First-principles data

When a Σ3(112) grain boundary in Mo with S in hole 1 and C in hole 2 and O in hole 3, in a 3-fold cell is calculated with PET-MAD (a learned potential), the E_seg per defect is -0.79 eV, the grain boundary energy is -0.453 J/m2 and the GB excess volume is 0.779 Å.
When O/Ni(1 ML)/Ru(0001) (ε = -2.5%) is calculated with PET-MAD (a learned potential), the adsorption energy ΔE_O at θ = 1/4 ML is -3.66 eV, the energy of adsorption of additional oxygen from 1/4 up to 1/2 monolayer coverage is -3.08 eV, the differential Ead of O (θ from 1/2 to 1 ML) is -1.78 eV and the perpendicular O vibrational frequency at 1/4 ML is 437 1/cm.
When B for Si in plane 2 (site 1, with 1 Ti and 4 Si as neighbours) at a contact of amorphous Ti0.50Si0.50 on Si, sample 11 is calculated with a tunnelling model on r2SCAN (our DFT code, on VASP's structure), the decimal logarithm of the specific contact resistivity in ohm cm² is -8.91.
We ran PET-MAD (a learned potential, grain ang: 20, relaxed ang: 12) on a Σ11(113) GB in copper and found that its grain boundary energy is 0.345 J/m2 and its GB excess volume is 0.135 Å.